CH₃CH₂I(ads) → C₂H₅(ads) + I(ads) on Rh(111) at a F precoverage of 9.9 nm⁻², surface cell area 1.01 nm² by harmonic transition-state theory on rev-vdW-DF2 (remark: this method missed its lab check on clean surfaces' barriers; any barrier to entering the layer is left out) → log10(reaction probability per collision from the gas) at 300 °C, site blocking by the layer ignored 0.0
rearranged form of amorphous HfO2 with F, then modified (added HF: 0.8 per nm²), recoil ejection of OH from the surface, single trajectory, recoil energy 11.13 eV, whole OH group kicked along the outward surface normal, 2 O–Hf bonds to the surface, group's O atom 2.52 Å below the topmost atom, 1.19 nm² cell, 0 K by r2SCAN molecular dynamics (remark: a learned potential made the glass) → height gain of the OH after 4.75 fs 0.53 Å, height gain of the OH after 9.24 fs 1.00 Å, height gain of the OH after 15.04 fs 1.55 Å, height gain of the OH after 21.6 fs 2.05 Å, height gain of the OH after 29.87 fs 2.55 Å, height gain of the OH after 40.35 fs 3.07 Å
isolated W adatom at the B-type step (triangular microfacet) on Ir(111) by transition-state theory on RPBE with r2SCAN+rVV10's prefactor (remark: the same calculation in r2SCAN+rVV10 missed its lab check on barriers; the search for paths was incomplete; the adatom is metastable, as it's lower once it enters or rearranges the surface; a saddle lies slightly off the traced path; the prefactor is assumed, and may be tenfold off) → step-edge diffusion hop rate per path along the lower side of the step at 25 °C 0.013 s⁻¹, step-edge diffusion hop rate per path along the lower side of the step at 100 °C 10 s⁻¹, step-edge diffusion hop rate per path along the lower side of the step at 250 °C 20000 s⁻¹, step-edge diffusion hop rate per path along the lower side of the step at 400 °C 1.3e+06 s⁻¹
NH₂/NH-terminated β-Si₃N₄(0001) (6.0 NH₂ nm⁻², 6.0 NH nm⁻²), band of the antisymmetric Si-N stretch of NH bonded to two Si (one mode per cell) at the reacting site before the step Ru(dmbd)(CO)3 → Ru(dmbd)(CO)2* + CO (dmbd = 2,3-dimethylbutadiene), cell area 1.5 nm² by rev-vdW-DF2 (remark: not checked against measurements; less sure, as it couples to atoms that were held) → out-of-plane IR intensity per cell 3.4 km/mol
Hf0.5Zr0.5O2/SiO2 on Si(001), Si atom (bonded to 1 H at 1.72 Å and 4 Si at 2.33 to 2.52 Å; bonded to the added H; 7.4 Å into the Si from the Si/SiO2 interface at the channel's upper face) at interstitial H (charge -1; 7.4 Å into the Si from the Si/SiO2 interface at the channel's lower face) in a stack by r2SCAN ΔSCF on HSE06 geometries (remark: atoms' shifts narrowly missed their lab check; one small model of the interface; the frozen core made Si's shifts 12% too large in test molecules) → ΔEB(Si 2p) referenced to the mean EB inside the Si without the defect -0.44 eV
amorphous multicomponent oxide with In, Ga and Zn cations in a mole ratio of 10:1:1, O atom (bonded to 3 In at 2.03 to 2.10 Å), non-defective cell, melt-quench realization 7 by LAK on r2SCAN geometries (remark: such values missed their lab check; a learned potential made the glass; the sign means little, as η is near 1) → ¹⁷O quadrupolar coupling constant C_Q 3.72 MHz
wurtzite ZnO with Ca on 25% of the cation sites, (0001) film at -2% biaxial strain, one quasi-random Zn36Ca12O48 cell, lowest unconstrained path found for polarization reversal in 48 formula units by r2SCAN+rVV10 → transition-state cell volume normalised by the number of cation sites 25.80 Å3, (c/a)_TS 1.654, theoretical E_gap (at the transition state) 1.82 eV
hexagonal MoP (P6̄m2), Ge dissolved, chemical-potential range limited by precipitation of the pure elements or by vacancies forming spontaneously, without other compounds as competing phases by RPBE on r2SCAN geometries (remark: not checked against measurements) → activation energy for interstitial diffusion at equilibrium under Mo-rich conditions, referenced to the most stable site 7.13 eV, activation energy for interstitial diffusion at equilibrium under P-rich conditions, referenced to the most stable site 5.88 eV
the reaction Si2H6* → 2 SiH3* on Si-terminated TaSi2(10-12) precovered with 6.5 I per nm², 1.53 nm² cell by harmonic transition-state theory on r2SCAN+rVV10//rev-vdW-DF2 (remark: the same calculation in rev-vdW-DF2 missed its lab check on clean surfaces' barriers; the surface itself rearranges; an adsorbed state may be short-lived; the layer rearranges into a higher form than its reference, and a lower one may exist; the search may have missed a lower arrangement of the layer; no saddle, and the path may rise further) → log10 of the forward rate coefficient in s⁻¹ at 200 °C -8.1, log10 of the forward rate coefficient in s⁻¹ at 300 °C -5.1, log10 of the forward rate coefficient in s⁻¹ at 400 °C -3.0
gas-phase dissociative electron capture by [BCl₃(py)] producing [BCl₃]⁻ and neutral pyridine, py: pyridine by CCSD(T)//ωB97X-D3(BJ) (remark: not checked against measurements) → thermochemical threshold Eth(0 K) 0.68 eV
vapor-phase oxidative addition (OA) step W(CO)₅ + HBr → WHBr(CO)₅ by CCSD(T)//ωB97X-D3(BJ) (remark: the same calculation in ωB97M-V missed its lab check on transition metals' reaction enthalpies; the path may end in a higher isomer of the product) → ΔHr(T = 298 K) -131.9 kJ mol⁻¹
Ni2Si (Pnma), Nb on Ni's site, the lowest of the inequivalent sites by r²SCAN (remark: not checked against measurements) → Nb impurity formation energy, referenced to bulk Nb and bulk Ni 1.00 eV